Calculated properties

At the HSE06 hybrid DFT level, Dy1 N3 O9 (space group P21/c) (remark: 4f levels left out) shows a theoretical monolayer energy gap of 5.37 eV.
According to HSE06 hybrid DFT, Ta vacancy in TaRuSb (space group F-43m) has an E(2−/+) - E_VBM of 0.69 eV, an E_CBM - E(2−/+) of 0.61 eV, an E(3−/2−) - E_VBM of 0.88 eV and an E_CBM - E(3−/2−) of 0.42 eV.